DFT results

* alpha-cesium fluorosulfite: r2SCAN+rVV10 formation energy from the elements -1.97 eV/atom